crystal	case	method	remark	log10 of the uptake rate on Ru(0001) over that on SiO2 (150 °C)	log10 of the uptake rate on Ru(0001) over that on SiO2 (250 °C)	log10 of the uptake rate on Ru(0001) over that on SiO2 (350 °C)
Ru(0001) (clean) vs. a-SiO2 (4.1 OH nm⁻²)	initial uptake of bis(cyclopentadienyl)ruthenium after the inhibitor trimethoxy(propyl)silane (100 Pa; a full layer wherever it stays), under 10 Pa of precursor	transition-state theory on r2SCAN+rVV10 (no better than guessing on published processes)	this method missed its lab check on sticking probabilities; first steps on ideal surfaces, not a film's selectivity; one patch of a glass that a learned potential made; the slab has a lower form; this approach missed its lab check on selectivity; uptake on Ru(0001) may be too high	12.4	9.1	6.9